HfZn3AlGa2 (space group C2/m)
functional: HSEsol
calculated band gap: 0.00 eV

(110)-oriented CsKSiH6 surface (space group F-43m), 8.6 Å slab
functional: HSE06
calculated band gap: 3.09 eV

(10-10)-oriented Nb2RhAl3 surface (space group P6_3/mmc), 4.5 Å slab
functional: HSE06
calculated band gap: 0.00 eV

Hf2RuRh (space group Fm-3m)
functional: HSE06
calculated band gap: 0.00 eV